Simulation summary

10H-carborundum in P3m1, +2.4% uniaxial deformation along [11̄00]
functional: DFT-r2SCAN
reciprocal of the direction-averaged inverse hole effective mass: 0.633 m_0
energy difference ΔE with respect to the unstrained lattice: 8.986 meV per atom
applied uniaxial stress (σ > 0 for tension): 11.62 GPa
measured: unstrained SiC (α, P63mc): hole mass = 1 m_e (weighted average)

tetragonal diplatinum silicide, +3.6% uniaxial deformation along [100], cell otherwise fixed
functional: DFT-PBEsol
softest optical mode frequency at q = 0 (negative if unstable): 131.9 cm⁻¹

InAlN2 in P3m1
functional: PET-MAD-S 1.6 (machine-learned potential)
bulk elastic modulus: 171 GPa

namansilite (NaMnSi₂O₆)
functional: PBE+U
enthalpy of formation: -2.8 eV per atom

IrPt in P4/mmm
functional: MACE-MPA-0 (machine-learned potential)
softest optical mode frequency at q = 0 (negative if unstable): 129.8 cm⁻¹

In₅N₂P₂As in I4̄m2, +2% (001) biaxial strain
functional: DFT-PBEsol
volume per atom: 22 A^3/atom

ordered Ga₀.₂Sc₀.₈N in I4/m
functional: DFT-PBEsol
εs: 65

CrFeCo₄Ge₂ in R3̄m
functional: DFT-PBE
maximum atom-resolved spin moment: 2.803 Bohr magnetons

YPd3N2I2 in Cc, -1.5% biaxial strain in the (001) plane
functional: DFT-PBE
volume per atom: 23 A^3/atom

RbLiTa₂O₆ in Fm3̄m, pressure: 5 GPa
functional: PET-OMat-S (machine-learned potential)
volume per atom: 13 A^3/atom

Ba₂SrTi₃O₉ in P3̄m1, -3% uniaxial deformation along [112̄0]
functional: rigid-ion Morse (force field)
volume per atom: 12 A^3/atom

Cs2NaCoF6 in Fm-3m
functional: PET-OMat-S (machine-learned potential)
volume per atom: 17 A^3/atom

germanium(II) sulfide, nanosheet, biaxially strained in plane by +1%
functional: HSE06@PBE
IP: 5.0 eV

KNaMg₂As₂ in P4mm, +1.5% (100) biaxial strain
functional: DFT-PBEsol
lattice parameter c: 7.577 angstrom
mass per unit volume: 2.850 g/cm^3
average nearest-neighbor distance ⟨dNN⟩: 2.900 angstrom
shortest bond length from Mg to its first coordination sphere: 2.692 angstrom
longest center-to-vertex distance in the Mg coordination polyhedron: 2.728 angstrom
perpendicular strain ε⊥ along the (100) normal: -0.525 %

ScInSi2O7 in C2/c
functional: r2SCAN+rVV10
remark: doubtful: it includes the strain energy of another functional's geometry
energy relative to the C2 ordering: 0.440 meV per atom

Ca₃Ag₃P₂As in P6̄
functional: DFT-PBEsol
remark: doubtful
C44: 52.42 GPa
Poisson's ratio (Voigt–Reuss–Hill average): 0.242
polycrystalline longitudinal sound velocity: 5.133 km/s
polycrystalline shear wave velocity: 2.993 km/s
Debye characteristic temperature from elastic data: 366.1 K

zinc-blende indium monophosphide
functional: DFT-r2SCAN
theoretical band gap: 1.0 eV
measured: band gap = 1.3 eV (p-type)

Ga7Sb6As in R3m
functional: MS2
density of states within about 0.4 eV of the Fermi energy: 0.036 states/eV per atom

HfWO₅ in Amm2
functional: DFT-PBE
remark: doubtful: it includes the strain energy of another functional's geometry
enthalpy of formation: -2.6 eV per atom

fcc elemental ruthenium
functional: DFT-r2SCAN
bulk elastic modulus: 335 GPa
measured: Ru (P63/mmc): bulk modulus = 320.8 GPa (300 K)

CsNdTi2O6 in P4/mmm
functional: DFT-PBE
maximum atom-resolved spin moment: 2.849 Bohr magnetons

ordered Hg₀.₅Zn₀.₅Se in P3m1
functional: SevenNet-l3i5 (machine-learned potential)
C44: 14.05 GPa
Poisson's ratio (Voigt–Reuss–Hill average): 0.349
polycrystalline longitudinal sound velocity: 3.246 km/s
polycrystalline shear wave velocity: 1.561 km/s
Debye characteristic temperature from elastic data: 173.9 K

ordered Ge₀.₇₅Si₀.₂₅ in C2/m, +3% uniaxial deformation along [001], cell otherwise fixed
functional: DFT-r2SCAN
energy difference ΔE with respect to the unstrained lattice: 9.703 meV per atom
applied uniaxial stress (σ > 0 for tension): 4.573 GPa

Sc2InAlN4 in P2/m
functional: MACE-MPA-0+D3(BJ) (machine-learned potential)
softest optical mode frequency at q = 0 (negative if unstable): 140.9 cm⁻¹

WMo₂ in P3̄m1, +1.2% (0001) biaxial strain
functional: r2SCAN+rVV10
volume per atom: 16 A^3/atom

NiFe in C2/m, +3% uniaxial deformation along [010], cell otherwise fixed
functional: DFT-PBE
theoretical band gap: 0.0 eV

MgCd₂HgTe₄ in Pm
functional: GLLB-SC
reciprocal of the direction-averaged inverse hole effective mass: 0.204 m_0

Ta₃SiGe₄ in P4̄3m
functional: MACE-MPA-0 (machine-learned potential)
softest optical mode frequency at q = 0 (negative if unstable): -66.54 cm⁻¹

Mg₄ZnCdO₆ in Pm
functional: mBJ
conduction-band effective mass: 0.39 m_0

InAlPSb in Pmm2
functional: HSE06@PBE
theoretical direct gap Eg,dir: 0.860 eV

MoSSe in P6̄m2, +1.6% (0001) biaxial strain
functional: PBE+D3(BJ)
softest optical mode frequency at q = 0 (negative if unstable): 30.78 cm⁻¹

FeNbSe₄ in P6̄m2
functional: DFT (LDA)
density of states within about 0.2 eV of the Fermi energy: 0.726 states/eV per atom
spin polarization P close to the Fermi level: -13.82 %
maximum atom-resolved spin moment: 1.637 Bohr magnetons